Relaxed structures from a DFT study of interstitial B at the 30° Shockley partial in Ge (Fd-3m)

They can include metastable forms and reference structures, such as a clean host or a free molecule. Learned potentials proposed many of the starting structures, and made any amorphous part.

The defect in the perfect supercell (BGe576), relaxed in r2SCAN:
577
Lattice="20.8635 -19.6703 0 20.8635 19.6703 0 0 0 16.0607" pbc="T T T"
Ge 20.861 -17.215 -0.001
Ge 23.179 -16.395 0
Ge 16.232 -13.928 -0.002
Ge 23.18 -13.936 -0.001
Ge 18.549 -13.111 0
Ge 25.499 -13.118 0
Ge 11.594 -10.651 0
Ge 18.548 -10.653 -0.001
Ge 25.498 -10.66 -0.002
Ge 13.911 -9.833 0
Ge 20.865 -9.834 0
Ge 27.818 -9.843 0.004
Ge 13.911 -7.375 -0.001
Ge 20.863 -7.376 -0.001
Ge 27.803 -7.386 0.001
Ge 9.274 -6.556 0
Ge 16.229 -6.556 0
Ge 23.181 -6.556 -0.001
Ge 30.127 -6.575 0.024
Ge 9.273 -4.098 -0.001
Ge 16.229 -4.098 -0.001
Ge 23.18 -4.098 0
Ge 4.633 -3.279 0
Ge 11.591 -3.279 0
Ge 18.546 -3.276 0
Ge 25.496 -3.271 0.003
Ge 4.636 -0.821 0
Ge 11.592 -0.821 0
Ge 18.546 -0.819 -0.001
Ge 25.498 -0.814 -0.001
Ge 6.954 -0.002 0
Ge 13.91 -0.002 0
Ge 20.863 0.002 0
Ge 27.813 0.012 0.003
Ge 6.955 2.456 0
Ge 13.912 2.456 0
Ge 20.865 2.46 -0.001
Ge 27.819 2.47 0
Ge 34.782 2.476 -0.001
Ge 9.273 3.275 0.001
Ge 16.228 3.279 0.001
Ge 23.182 3.282 0
Ge 30.138 3.284 0.001
Ge 37.099 3.285 0
Ge 9.274 5.733 0.002
Ge 16.23 5.738 0.001
Ge 23.184 5.74 0
Ge 30.14 5.742 0
Ge 11.597 6.539 0.006
Ge 18.548 6.557 0.001
Ge 25.501 6.561 0
Ge 32.457 6.562 0.001
Ge 11.606 8.994 0.018
Ge 18.551 9.015 0.001
Ge 25.502 9.018 0
Ge 20.867 9.837 0.001
Ge 27.82 9.837 0
Ge 13.941 12.312 0.026
Ge 20.867 12.294 0
Ge 27.82 12.294 0
Ge 16.254 13.121 0.014
Ge 23.183 13.115 0
Ge 23.178 15.573 -0.001
Ge 20.859 19.668 -0.001
Ge 30.151 -4.056 0.058
Ge 19.707 -16.391 2.008
Ge 19.706 -13.933 2.007
Ge 26.658 -13.937 2.007
Ge 15.071 -13.112 2.007
Ge 22.024 -13.114 2.008
Ge 15.071 -10.654 2.006
Ge 22.024 -10.655 2.006
Ge 28.978 -10.662 2.01
Ge 10.434 -9.832 2.008
Ge 17.388 -9.834 2.007
Ge 24.342 -9.836 2.008
Ge 10.434 -7.375 2.007
Ge 17.387 -7.376 2.006
Ge 24.339 -7.377 2.007
Ge 31.302 -7.389 2.023
Ge 12.751 -6.555 2.007
Ge 19.705 -6.555 2.007
Ge 26.657 -6.557 2.013
Ge 33.618 -6.565 2.022
Ge 5.795 -4.098 2.007
Ge 12.75 -4.098 2.007
Ge 19.704 -4.097 2.007
Ge 26.656 -4.1 2.006
Ge 33.656 -4.113 2.015
Ge 8.113 -3.278 2.007
Ge 15.068 -3.278 2.007
Ge 22.022 -3.276 2.008
Ge 35.961 -3.278 2.016
Ge 1.156 -0.821 2.006
Ge 8.114 -0.821 2.007
Ge 15.069 -0.821 2.007
Ge 22.022 -0.818 2.007
Ge 28.976 -0.79 2.015
Ge 35.935 -0.818 2.007
Ge 3.475 -0.002 2.007
Ge 10.432 -0.002 2.008
Ge 17.386 0.001 2.008
Ge 24.339 0.005 2.008
Ge 31.306 -0.013 2.004
Ge 38.252 0.002 2.008
Ge 3.476 2.456 2.007
Ge 10.433 2.456 2.008
Ge 17.388 2.459 2.007
Ge 24.341 2.463 2.007
Ge 31.305 2.453 1.999
Ge 38.253 2.46 2.008
Ge 5.794 3.275 2.008
Ge 12.753 3.271 2.01
Ge 19.705 3.28 2.008
Ge 26.658 3.286 2.009
Ge 33.618 3.283 2.008
Ge 12.757 5.728 2.013
Ge 19.707 5.738 2.007
Ge 26.66 5.743 2.007
Ge 33.616 5.741 2.007
Ge 8.113 6.551 2.009
Ge 15.069 6.562 2.005
Ge 22.024 6.559 2.008
Ge 28.979 6.56 2.008
Ge 15.071 9.025 2.004
Ge 22.026 9.017 2.008
Ge 28.98 9.018 2.008
Ge 10.433 9.823 2.014
Ge 17.391 9.835 2.009
Ge 24.343 9.838 2.008
Ge 17.404 12.292 2.018
Ge 24.343 12.296 2.007
Ge 19.715 13.116 2.011
Ge 26.661 13.114 2.008
Ge 19.681 15.573 1.993
Ge 22.006 16.392 2
Ge 28.962 -3.24 2.069
Ge 20.866 -17.211 4.015
Ge 23.183 -16.392 4.016
Ge 16.23 -13.931 4.015
Ge 23.183 -13.934 4.015
Ge 18.548 -13.112 4.015
Ge 25.5 -13.115 4.016
Ge 11.594 -10.652 4.015
Ge 18.547 -10.654 4.014
Ge 25.5 -10.657 4.015
Ge 13.911 -9.833 4.015
Ge 20.865 -9.834 4.015
Ge 27.818 -9.838 4.017
Ge 13.911 -7.375 4.014
Ge 20.864 -7.376 4.014
Ge 27.818 -7.38 4.017
Ge 9.274 -6.555 4.015
Ge 16.228 -6.556 4.015
Ge 23.181 -6.555 4.015
Ge 30.135 -6.559 4.022
Ge 9.271 -4.098 4.016
Ge 16.228 -4.098 4.014
Ge 23.182 -4.097 4.014
Ge 30.148 -4.101 4.032
Ge 37.107 -4.099 4.025
Ge 4.631 -3.278 4.012
Ge 11.589 -3.279 4.016
Ge 18.545 -3.276 4.015
Ge 25.5 -3.274 4.017
Ge 32.459 -3.27 4.007
Ge 4.635 -0.82 4.014
Ge 11.591 -0.821 4.015
Ge 18.546 -0.818 4.015
Ge 25.5 -0.815 4.014
Ge 32.464 -0.815 4.016
Ge 39.412 -0.818 4.015
Ge 0.002 0.002 4.015
Ge 6.953 -0.002 4.015
Ge 13.91 -0.003 4.016
Ge 20.863 0.003 4.015
Ge 27.814 0.017 4.023
Ge 34.781 0.005 4.016
Ge 6.954 2.456 4.015
Ge 13.912 2.454 4.017
Ge 20.865 2.461 4.015
Ge 27.819 2.472 4.017
Ge 34.778 2.463 4.015
Ge 9.273 3.275 4.016
Ge 16.227 3.281 4.014
Ge 23.182 3.282 4.016
Ge 30.142 3.275 4.011
Ge 37.095 3.282 4.015
Ge 9.274 5.732 4.016
Ge 16.23 5.74 4.013
Ge 23.184 5.74 4.015
Ge 30.142 5.736 4.012
Ge 11.592 6.55 4.017
Ge 18.548 6.557 4.016
Ge 25.5 6.563 4.015
Ge 32.457 6.56 4.015
Ge 11.597 9.008 4.019
Ge 18.55 9.014 4.016
Ge 25.502 9.02 4.015
Ge 13.913 9.832 4.019
Ge 20.866 9.837 4.015
Ge 27.82 9.836 4.016
Ge 13.921 12.288 4.024
Ge 20.871 12.295 4.017
Ge 27.82 12.295 4.015
Ge 16.236 13.114 4.019
Ge 23.186 13.116 4.016
Ge 23.174 15.573 4.008
Ge 18.555 16.395 4.019
Ge 19.707 -16.39 6.023
Ge 19.706 -13.932 6.022
Ge 26.66 -13.936 6.022
Ge 15.071 -13.111 6.022
Ge 22.024 -13.113 6.023
Ge 15.071 -10.653 6.022
Ge 22.023 -10.655 6.022
Ge 28.979 -10.659 6.023
Ge 10.434 -9.833 6.023
Ge 17.388 -9.834 6.022
Ge 24.341 -9.836 6.022
Ge 10.433 -7.375 6.022
Ge 17.387 -7.376 6.021
Ge 24.34 -7.378 6.021
Ge 31.302 -7.382 6.022
Ge 12.751 -6.556 6.022
Ge 19.704 -6.555 6.022
Ge 26.657 -6.557 6.022
Ge 33.617 -6.557 6.024
Ge 5.788 -4.097 6.023
Ge 12.75 -4.098 6.022
Ge 19.705 -4.097 6.022
Ge 26.661 -4.099 6.021
Ge 33.623 -4.1 6.022
Ge 8.108 -3.278 6.023
Ge 15.069 -3.279 6.022
Ge 22.023 -3.275 6.022
Ge 28.976 -3.271 6.022
Ge 35.938 -3.274 6.024
Ge 1.16 -0.819 6.023
Ge 8.112 -0.821 6.023
Ge 15.07 -0.822 6.022
Ge 22.023 -0.817 6.022
Ge 28.98 -0.813 6.022
Ge 35.938 -0.817 6.023
Ge 3.478 0 6.023
Ge 10.431 -0.002 6.023
Ge 17.386 0.003 6.023
Ge 24.34 0.004 6.022
Ge 31.297 0.004 6.022
Ge 38.255 0.004 6.023
Ge 3.478 2.458 6.023
Ge 10.432 2.456 6.023
Ge 17.387 2.463 6.023
Ge 24.342 2.463 6.022
Ge 31.3 2.462 6.022
Ge 38.253 2.461 6.022
Ge 5.796 3.277 6.023
Ge 12.75 3.274 6.024
Ge 19.705 3.28 6.023
Ge 26.657 3.291 6.022
Ge 33.617 3.282 6.022
Ge 12.754 5.731 6.023
Ge 19.707 5.737 6.023
Ge 26.66 5.747 6.022
Ge 33.617 5.74 6.022
Ge 8.114 6.553 6.023
Ge 15.07 6.554 6.024
Ge 22.024 6.56 6.023
Ge 28.981 6.554 6.022
Ge 15.075 9.012 6.024
Ge 22.025 9.018 6.023
Ge 28.982 9.014 6.022
Ge 10.433 9.83 6.024
Ge 17.392 9.833 6.024
Ge 24.342 9.839 6.023
Ge 17.394 12.291 6.024
Ge 24.345 12.297 6.023
Ge 19.71 13.115 6.024
Ge 26.662 13.115 6.023
Ge 19.715 15.572 6.023
Ge 22.028 16.394 6.024
Ge 20.866 -17.211 8.03
Ge 23.183 -16.392 8.031
Ge 16.23 -13.931 8.03
Ge 23.183 -13.934 8.03
Ge 18.548 -13.112 8.03
Ge 25.5 -13.115 8.03
Ge 11.594 -10.652 8.029
Ge 18.547 -10.654 8.03
Ge 25.5 -10.657 8.029
Ge 13.911 -9.833 8.03
Ge 20.865 -9.834 8.03
Ge 27.818 -9.838 8.029
Ge 13.911 -7.375 8.03
Ge 20.863 -7.376 8.029
Ge 27.818 -7.38 8.027
Ge 9.274 -6.555 8.03
Ge 16.229 -6.556 8.03
Ge 23.18 -6.555 8.028
Ge 30.134 -6.559 8.024
Ge 9.271 -4.098 8.029
Ge 16.228 -4.098 8.03
Ge 23.181 -4.097 8.029
Ge 30.147 -4.101 8.011
Ge 37.106 -4.099 8.022
Ge 4.631 -3.278 8.035
Ge 11.59 -3.279 8.03
Ge 18.545 -3.276 8.03
Ge 25.5 -3.273 8.027
Ge 32.458 -3.269 8.039
Ge 4.635 -0.821 8.031
Ge 11.591 -0.821 8.03
Ge 18.546 -0.818 8.029
Ge 25.5 -0.815 8.029
Ge 32.464 -0.815 8.027
Ge 39.412 -0.817 8.031
Ge 0.002 0.002 8.031
Ge 6.953 -0.002 8.031
Ge 13.91 -0.003 8.03
Ge 20.863 0.003 8.03
Ge 27.814 0.017 8.021
Ge 34.78 0.005 8.03
Ge 6.954 2.456 8.031
Ge 13.912 2.454 8.029
Ge 20.865 2.461 8.03
Ge 27.819 2.473 8.027
Ge 34.777 2.463 8.029
Ge 9.272 3.275 8.031
Ge 16.227 3.282 8.033
Ge 23.182 3.282 8.03
Ge 30.141 3.276 8.033
Ge 37.095 3.282 8.03
Ge 9.274 5.732 8.03
Ge 16.23 5.741 8.033
Ge 23.184 5.74 8.03
Ge 30.142 5.736 8.031
Ge 11.592 6.55 8.03
Ge 18.548 6.557 8.031
Ge 25.5 6.563 8.031
Ge 32.457 6.56 8.03
Ge 11.597 9.008 8.027
Ge 18.55 9.014 8.031
Ge 25.502 9.02 8.03
Ge 13.912 9.833 8.03
Ge 20.866 9.837 8.032
Ge 27.82 9.836 8.029
Ge 13.92 12.289 8.024
Ge 20.871 12.295 8.03
Ge 27.821 12.294 8.03
Ge 16.236 13.114 8.03
Ge 23.186 13.116 8.031
Ge 23.174 15.573 8.038
Ge 18.555 16.395 8.029
Ge 19.707 -16.391 10.038
Ge 19.706 -13.933 10.037
Ge 26.658 -13.937 10.037
Ge 15.071 -13.112 10.038
Ge 22.024 -13.114 10.038
Ge 15.07 -10.653 10.037
Ge 22.023 -10.655 10.037
Ge 28.977 -10.662 10.035
Ge 10.434 -9.832 10.037
Ge 17.388 -9.834 10.038
Ge 24.342 -9.836 10.037
Ge 10.434 -7.375 10.037
Ge 17.387 -7.376 10.037
Ge 24.338 -7.377 10.035
Ge 31.3 -7.389 10.022
Ge 12.752 -6.555 10.038
Ge 19.704 -6.556 10.037
Ge 26.656 -6.557 10.031
Ge 33.616 -6.563 10.027
Ge 5.795 -4.098 10.039
Ge 12.75 -4.098 10.037
Ge 19.704 -4.097 10.036
Ge 26.655 -4.099 10.038
Ge 33.655 -4.112 10.031
Ge 8.113 -3.279 10.039
Ge 15.068 -3.278 10.038
Ge 22.021 -3.276 10.036
Ge 35.96 -3.278 10.032
Ge 28.962 -3.239 9.975
Ge 1.156 -0.821 10.04
Ge 8.114 -0.821 10.038
Ge 15.069 -0.821 10.037
Ge 22.022 -0.818 10.036
Ge 28.975 -0.79 10.028
Ge 35.934 -0.818 10.038
Ge 3.475 -0.002 10.04
Ge 10.432 -0.002 10.038
Ge 17.386 0.001 10.038
Ge 24.338 0.005 10.036
Ge 31.305 -0.011 10.04
Ge 38.252 0.002 10.039
Ge 3.476 2.456 10.039
Ge 10.433 2.456 10.037
Ge 17.388 2.459 10.038
Ge 24.341 2.463 10.037
Ge 31.304 2.454 10.043
Ge 38.253 2.461 10.037
Ge 5.794 3.275 10.039
Ge 12.753 3.271 10.036
Ge 19.705 3.28 10.038
Ge 26.657 3.286 10.036
Ge 33.618 3.283 10.037
Ge 12.757 5.727 10.032
Ge 19.707 5.737 10.038
Ge 26.66 5.743 10.037
Ge 33.616 5.741 10.037
Ge 8.113 6.551 10.037
Ge 15.068 6.564 10.043
Ge 22.024 6.559 10.038
Ge 28.979 6.56 10.037
Ge 15.07 9.027 10.044
Ge 22.026 9.016 10.038
Ge 28.98 9.018 10.037
Ge 10.433 9.824 10.033
Ge 17.391 9.835 10.039
Ge 24.343 9.838 10.039
Ge 17.403 12.292 10.03
Ge 24.343 12.296 10.039
Ge 19.714 13.116 10.037
Ge 26.661 13.114 10.038
Ge 22.006 16.392 10.047
Ge 19.681 15.573 10.053
Ge 20.86 -17.215 12.046
Ge 23.179 -16.395 12.047
Ge 16.233 -13.928 12.045
Ge 23.18 -13.937 12.045
Ge 18.549 -13.111 12.046
Ge 25.498 -13.118 12.046
Ge 11.594 -10.651 12.044
Ge 18.548 -10.653 12.045
Ge 25.497 -10.661 12.045
Ge 13.911 -9.832 12.045
Ge 20.865 -9.834 12.045
Ge 27.817 -9.844 12.043
Ge 13.911 -7.375 12.045
Ge 20.863 -7.376 12.044
Ge 27.802 -7.387 12.041
Ge 9.274 -6.556 12.046
Ge 16.229 -6.556 12.045
Ge 23.181 -6.556 12.044
Ge 30.124 -6.576 12.023
Ge 9.273 -4.098 12.046
Ge 16.228 -4.098 12.045
Ge 23.179 -4.098 12.043
Ge 30.149 -4.056 11.984
Ge 4.634 -3.279 12.046
Ge 11.591 -3.278 12.046
Ge 18.546 -3.277 12.045
Ge 25.495 -3.271 12.042
Ge 4.636 -0.821 12.046
Ge 11.592 -0.821 12.045
Ge 18.546 -0.818 12.045
Ge 25.498 -0.813 12.043
Ge 39.403 -0.823 12.048
Ge 6.954 -0.002 12.046
Ge 13.91 -0.002 12.046
Ge 20.863 0.002 12.045
Ge 27.812 0.013 12.041
Ge 6.955 2.456 12.045
Ge 13.912 2.456 12.045
Ge 20.865 2.46 12.045
Ge 27.819 2.47 12.043
Ge 34.783 2.477 12.045
Ge 9.273 3.275 12.046
Ge 16.228 3.279 12.046
Ge 23.182 3.282 12.045
Ge 30.138 3.284 12.043
Ge 37.099 3.286 12.046
Ge 9.275 5.733 12.044
Ge 16.23 5.738 12.046
Ge 23.184 5.74 12.045
Ge 30.14 5.742 12.043
Ge 11.597 6.538 12.04
Ge 18.548 6.557 12.046
Ge 25.501 6.561 12.046
Ge 32.457 6.562 12.044
Ge 11.605 8.994 12.029
Ge 18.551 9.015 12.046
Ge 25.502 9.018 12.046
Ge 20.867 9.837 12.046
Ge 27.82 9.837 12.045
Ge 13.938 12.314 12.022
Ge 20.867 12.294 12.047
Ge 27.82 12.294 12.045
Ge 16.252 13.121 12.035
Ge 23.183 13.115 12.047
Ge 23.178 15.573 12.047
Ge 20.859 19.668 12.048
Ge 37.037 -4.097 12.081
Ge 32.643 -3.255 12.12
Ge 32.482 -0.79 12.064
Ge 34.794 0.023 12.051
Ge 13.909 9.847 12.061
Ge 18.506 16.392 12.067
Ge 31.655 -4.791 14.05
Ge 19.693 -16.406 14.053
Ge 19.699 -13.944 14.053
Ge 26.659 -13.936 14.053
Ge 15.071 -13.109 14.053
Ge 22.018 -13.121 14.053
Ge 15.071 -10.652 14.052
Ge 22.02 -10.661 14.052
Ge 28.973 -10.659 14.053
Ge 10.434 -9.833 14.053
Ge 17.389 -9.833 14.053
Ge 24.338 -9.84 14.053
Ge 10.434 -7.375 14.053
Ge 17.388 -7.375 14.052
Ge 24.336 -7.381 14.051
Ge 31.346 -7.437 14.053
Ge 12.752 -6.556 14.053
Ge 19.705 -6.555 14.052
Ge 26.652 -6.56 14.052
Ge 33.76 -6.412 14.057
Ge 5.794 -4.098 14.053
Ge 12.751 -4.098 14.053
Ge 19.705 -4.097 14.052
Ge 26.641 -4.102 14.052
B 33.689 -4.074 14.054
Ge 35.709 -3.356 14.054
Ge 8.112 -3.279 14.053
Ge 15.069 -3.278 14.053
Ge 22.023 -3.276 14.052
Ge 28.952 -3.255 14.053
Ge 35.898 -0.874 14.053
Ge 1.157 -0.82 14.053
Ge 8.114 -0.821 14.053
Ge 15.07 -0.821 14.053
Ge 22.023 -0.818 14.052
Ge 28.971 -0.798 14.052
Ge 3.476 -0.001 14.054
Ge 10.432 -0.002 14.054
Ge 17.387 0.001 14.053
Ge 24.339 0.005 14.053
Ge 31.291 0.018 14.052
Ge 38.223 -0.034 14.054
Ge 38.235 2.436 14.053
Ge 3.477 2.457 14.053
Ge 10.433 2.456 14.053
Ge 17.388 2.46 14.053
Ge 24.341 2.463 14.052
Ge 31.299 2.474 14.052
Ge 5.795 3.276 14.054
Ge 12.752 3.273 14.054
Ge 19.705 3.28 14.053
Ge 26.658 3.285 14.053
Ge 33.619 3.288 14.053
Ge 12.755 5.731 14.053
Ge 19.707 5.737 14.053
Ge 26.661 5.742 14.053
Ge 33.616 5.745 14.052
Ge 8.116 6.551 14.054
Ge 15.07 6.555 14.054
Ge 22.024 6.559 14.054
Ge 28.979 6.559 14.053
Ge 15.078 9.015 14.054
Ge 22.026 9.016 14.053
Ge 28.98 9.017 14.053
Ge 10.456 9.759 14.054
Ge 17.393 9.836 14.054
Ge 24.343 9.838 14.054
Ge 17.389 12.293 14.054
Ge 24.343 12.295 14.053
Ge 19.706 13.114 14.054
Ge 26.661 13.114 14.054
Ge 19.697 15.572 14.053
Ge 22.017 16.393 14.054
Ge 37.037 -4.096 16.026
Ge 32.643 -3.258 15.988
Ge 32.482 -0.792 16.038
Ge 18.507 16.392 16.041
Ge 39.403 -0.823 16.058
Ge 34.794 0.022 16.056
Ge 13.91 9.845 16.05
